## Sc4S2SeTe3 (Imm2)
BEEF-vdW results
mean density of states in a window of roughly ±0.2 eV centred on E_F: 0.506 states/eV per atom

## monoclinic ordered Ba₀.₅Sr₀.₅In₂O₄ (Pm), 12 GPa
r2SCAN results
calculated band gap E_g: 2.98 eV